Q: What does r²SCAN give for rhombohedral Sc3ZrRu4 (R-3m)?
A: The small-sphere absorption in water over the 400–700 nm range is 12 μm²/μm³ and the small-sphere absorption in water over the 700–1350 nm range is 9.7 μm²/μm³.

Task: estimate the r²SCAN result for orthorhombic WMoC2 (Pmm2).
Answer: small-sphere absorption in water over the 400–700 nm range 5.3 μm²/μm³ and small-sphere absorption in water over the 700–1350 nm range 2.8 μm²/μm³

Task: estimate the r²SCAN result for tetragonal Y4MgRh2Cu (P4/mmm).
Answer: small-sphere absorption in water over the 400–700 nm range 21 μm²/μm³ and small-sphere absorption in water over the 700–1350 nm range 9.7 μm²/μm³

Q: What does r²SCAN give for monoclinic NiCu2Zn (C2/m)?
A: The small-sphere absorption in water over the 400–700 nm range is 20 μm²/μm³ and the small-sphere absorption in water over the 700–1350 nm range is 4.3 μm²/μm³.

Q: What does r²SCAN give for Pd2AgAu9 (P4/mmm)?
A: The small-sphere absorption in water over the 400–700 nm range is 24 μm²/μm³ and the small-sphere absorption in water over the 700–1350 nm range is 4.6 μm²/μm³.

Task: estimate the r²SCAN result for Ni8Ga2P (Immm).
Answer: small-sphere absorption in water over the 400–700 nm range 21 μm²/μm³ and small-sphere absorption in water over the 700–1350 nm range 4.6 μm²/μm³

Task: estimate the r²SCAN result for tetragonal CaSc2Mg (P4mm).
Answer: small-sphere absorption in water over the 400–700 nm range 28 μm²/μm³ and small-sphere absorption in water over the 700–1350 nm range 6.4 μm²/μm³

Q: What does r²SCAN give for rhombohedral LaMgPt2 (R-3m)?
A: The small-sphere absorption in water over the 400–700 nm range is 15 μm²/μm³ and the small-sphere absorption in water over the 700–1350 nm range is 5.7 μm²/μm³.

Task: estimate the r²SCAN result for tetragonal Sc3IrGa2 (P4/mmm).
Answer: small-sphere absorption in water over the 400–700 nm range 15 μm²/μm³ and small-sphere absorption in water over the 700–1350 nm range 3.8 μm²/μm³

Task: estimate the r²SCAN result for tetragonal Sr2ScPt3As4 (P-4m2).
Answer: small-sphere absorption in water over the 400–700 nm range 15 μm²/μm³ and small-sphere absorption in water over the 700–1350 nm range 9.7 μm²/μm³

Task: estimate the r²SCAN result for orthorhombic ScTi5Ir6 (Immm).
Answer: small-sphere absorption in water over the 400–700 nm range 8.6 μm²/μm³ and small-sphere absorption in water over the 700–1350 nm range 3.5 μm²/μm³

Q: What does r²SCAN give for orthorhombic Nb2Zn3Al3 (Pmmm)?
A: The small-sphere absorption in water over the 400–700 nm range is 13 μm²/μm³ and the small-sphere absorption in water over the 700–1350 nm range is 7.9 μm²/μm³.

Task: estimate the r²SCAN result for orthorhombic SrMgSn (Pnma).
Answer: small-sphere absorption in water over the 400–700 nm range 10 μm²/μm³ and small-sphere absorption in water over the 700–1350 nm range 1.3 μm²/μm³

Task: estimate the r²SCAN result for Ni2CuSb (I4/mmm).
Answer: small-sphere absorption in water over the 400–700 nm range 17 μm²/μm³ and small-sphere absorption in water over the 700–1350 nm range 12 μm²/μm³

Q: What does r²SCAN give for orthorhombic Y2AuZn3 (Fmmm)?
A: The small-sphere absorption in water over the 400–700 nm range is 31 μm²/μm³ and the small-sphere absorption in water over the 700–1350 nm range is 5.5 μm²/μm³.

Q: What does r²SCAN give for Ti2CuH2 (I4/mmm)?
A: The small-sphere absorption in water over the 400–700 nm range is 18 μm²/μm³ and the small-sphere absorption in water over the 700–1350 nm range is 5.7 μm²/μm³.

Q: What does r²SCAN give for BaIn3Ge (I4mm)?
A: The small-sphere absorption in water over the 400–700 nm range is 13 μm²/μm³ and the small-sphere absorption in water over the 700–1350 nm range is 3.9 μm²/μm³.

Task: estimate the r²SCAN result for La2PdAl (R3m).
Answer: small-sphere absorption in water over the 400–700 nm range 17 μm²/μm³ and small-sphere absorption in water over the 700–1350 nm range 5.2 μm²/μm³

Task: estimate the r²SCAN result for orthorhombic Sr2Rh2Sn (Fdd2).
Answer: small-sphere absorption in water over the 400–700 nm range 20 μm²/μm³ and small-sphere absorption in water over the 700–1350 nm range 6.2 μm²/μm³

Task: estimate the r²SCAN result for orthorhombic SmRu2B2 (Fddd).
Answer: small-sphere absorption in water over the 400–700 nm range 13 μm²/μm³ and small-sphere absorption in water over the 700–1350 nm range 4.7 μm²/μm³

Q: What does r²SCAN give for cubic RhGaSn (F-43m)?
A: The small-sphere absorption in water over the 400–700 nm range is 21 μm²/μm³ and the small-sphere absorption in water over the 700–1350 nm range is 4.9 μm²/μm³.

Q: What does r²SCAN give for tetragonal GdMg (P4/mmm)?
A: The small-sphere absorption in water over the 400–700 nm range is 18 μm²/μm³ and the small-sphere absorption in water over the 700–1350 nm range is 7.4 μm²/μm³.

Q: What does r2SCAN+rVV10 give for La4IrS3 (I4/mmm)?
A: The small-sphere absorption in water over the 400–700 nm range is 14 μm²/μm³ and the small-sphere absorption in water over the 700–1350 nm range is 14 μm²/μm³.

Task: estimate the r²SCAN result for LuV2Al20 (Fd-3m).
Answer: small-sphere absorption in water over the 400–700 nm range 9.5 μm²/μm³ and small-sphere absorption in water over the 700–1350 nm range 2.4 μm²/μm³

Q: What does r²SCAN give for orthorhombic Nb3GaSi (Cmmm)?
A: The small-sphere absorption in water over the 400–700 nm range is 12 μm²/μm³ and the small-sphere absorption in water over the 700–1350 nm range is 4.9 μm²/μm³.

Task: estimate the r²SCAN result for trigonal RhPdPt (P3m1).
Answer: small-sphere absorption in water over the 400–700 nm range 10 μm²/μm³ and small-sphere absorption in water over the 700–1350 nm range 1.9 μm²/μm³

Q: What does r²SCAN give for cubic YAu3 (Fm-3m)?
A: The small-sphere absorption in water over the 400–700 nm range is 39 μm²/μm³ and the small-sphere absorption in water over the 700–1350 nm range is 2.1 μm²/μm³.

Task: estimate the r²SCAN result for Ca8Au2Bi (C2/m).
Answer: small-sphere absorption in water over the 400–700 nm range 35 μm²/μm³ and small-sphere absorption in water over the 700–1350 nm range 6.8 μm²/μm³

Task: estimate the r²SCAN result for monoclinic Sc5Ni2 (C2/c).
Answer: small-sphere absorption in water over the 400–700 nm range 17 μm²/μm³ and small-sphere absorption in water over the 700–1350 nm range 5.4 μm²/μm³

Q: What does r²SCAN give for orthorhombic Hf2TaC3 (Pnma)?
A: The small-sphere absorption in water over the 400–700 nm range is 12 μm²/μm³ and the small-sphere absorption in water over the 700–1350 nm range is 14 μm²/μm³.

Task: estimate the r²SCAN result for tetragonal CaAu5In (I-4m2).
Answer: small-sphere absorption in water over the 400–700 nm range 23 μm²/μm³ and small-sphere absorption in water over the 700–1350 nm range 4.0 μm²/μm³

Task: estimate the r²SCAN result for orthorhombic SrPdCu2 (Pmmn).
Answer: small-sphere absorption in water over the 400–700 nm range 25 μm²/μm³ and small-sphere absorption in water over the 700–1350 nm range 6.7 μm²/μm³